## LaAuZn2Ge (1 0 0) [I4mm], 4.2-Å-thick slab
TM results
work function: 3.97 eV

## Li2BaMg2Si2 (10-10) [R-3m], 5.2-Å-thick slab
rMS-RPBEl results
work function: 2.55 eV

## ScAu5 (10-10) [P-62m], 13.0-Å-thick slab
DFT-r2SCAN results
work function: 4.71 eV

## Sr2Cu, (110) film, roughly 8 Å in thickness, outermost Cu sites occupied by Pd
DFT-HSE06 results
work function: 2.62 eV

## MoIr2Al (1 1 0) [P4/mmm], 8.0-Å-thick slab
DFT-PBEsol results
work function: 4.86 eV

## Ga2TeS, substitutional germanium impurity at the gallium site (next to 1 Ga, 1 S and 2 Te) in a sheet, substitution level 1/16
DFT-HSE06 results
remark: doubtful
work function: 3.77 eV

## Ca4AuSnN2 (0 1 0) [Amm2], 8.7-Å-thick slab
BEEF-vdW results
work function: 3.26 eV

## Sc5Au4In [P4/mmm], (101) surface, 13.2 Å film
r²SCAN+SOC results
work function: 3.69 eV

## Zr8N2O3 [C2/m], (110) surface, 16.4 Å film
DFT-r2SCAN results
work function: 3.13 eV

## NbW4S8Se2 [Cm], sheet, 2 layers
r²SCAN+rVV10 results
work function: 5.80 eV

## Zr2Ta3Ge4 [P21/c], (010) surface, 13.9 Å film
HSE12 results
work function: 3.59 eV

## Mg6InGa5 (0 1 0) [C2/m], 12.9-Å-thick slab
DFT-PBEsol results
work function: 3.87 eV

## TiFe2Rh, (110) film, roughly 8 Å in thickness, outermost Fe sites occupied by Mn
DFT-PBEsol results
remark: doubtful
work function: 4.60 eV

## iron tetraboride (10-10) [P6_3/mmc], 9.9-Å-thick slab
DFT-HSE06 results
remark: doubtful
work function: 5.15 eV

## La2PdAl6 (10-10) [P-3m1], 5.2-Å-thick slab
DFT-HSE06 results
remark: doubtful
work function: 2.59 eV

## corundum-type vanadium trioxide (11-20) [R-3c], 4.8-Å-thick slab
r²SCAN+D3(BJ) results
work function: 4.03 eV
measured: V2O3 (R-3c): work function 4.9 eV (average for clean surface)

## V2RhPt3 (1 1 0) [Pmm2], 4.4-Å-thick slab
WC results
work function: 5.05 eV

## TiVInC (11-20) [P6_3mc], 7.6-Å-thick slab
DFT-r2SCAN results
work function: 3.67 eV

## Zr3Ni2Si4 (0 1 0) [C2/m], 7.8-Å-thick slab
DFT-HSE06 results
work function: 4.34 eV

## CrCo3, (0001) film, roughly 8 Å in thickness, outermost Co sites occupied by Ir
DFT-PBEsol results
work function: 5.46 eV

## TiV3 (0 0 1) [Cmcm], 8.4-Å-thick slab
DFT (LDA) results
work function: 4.73 eV

## MgNb2S4 (0 0 1) [Pnnm], 5.0-Å-thick slab
DFT-PBEsol results
work function: 4.53 eV

## Ta2RuPt (0 0 1) [C2/m], 14.5-Å-thick slab
DFT-HSE06 results
work function: 4.29 eV

## Zr5Rh4Cu [P4/mmm], (110) surface, 7.0 Å film
AM05 results
work function: 3.32 eV

## Pd2CuAl3 (1 1 0) [P4/mmm], 8.6-Å-thick slab
TM results
work function: 4.72 eV

## Cr2RhN [R3m], (11-20) surface, 5.4 Å film
DFT-HSE06 results
remark: doubtful
work function: 4.47 eV

## MgPd2Cu (1 1 0) [Fm-3m], 6.4-Å-thick slab
DFT-HSE06 results
remark: doubtful
work function: 4.32 eV

## Ti3Te4 (1 1 0) [C2/m], 3.6-Å-thick slab
DFT (LDA) results
work function: 4.45 eV

## TiPd2Sn, (110) film, about 9 Å thick, with Fe for the outermost Pd
MVS results
remark: doubtful
work function: 4.23 eV

## Nb2RuCo3 (10-10) [P6_3/mmc], 12.4-Å-thick slab
r²SCAN+rVV10 results
work function: 4.24 eV

## Ta2Sn (1 0 1) [I4/mmm], 9.8-Å-thick slab
DFT-HSE06 results
work function: 3.27 eV

## YCuP (11-20) [P-6m2], 9.7-Å-thick slab
DFT-HSE06 results
work function: 3.56 eV